Calculated properties

When a loss peak (mostly the O-H stretch of OH bonded to Si) in the infrared difference spectrum (after less before, reacting groups only, field normal to the surface, 20 cm-1 line width) of the step O-H* + Hf(NMe2)4 → O-Hf(NMe2)3* + HNMe2 on Si0.5Ge0.5(100) decorated with OH on each dimer's Si atom and H on its Ge atom, zigzag along the row (lateral cell size 1.2 nm²) is calculated with r2SCAN+rVV10 (remark: not checked against measurements; one random arrangement of the alloy; the product may have lower forms), the IR intensity loss per cell (equivalent single line of the same peak height) is 33 km/mol.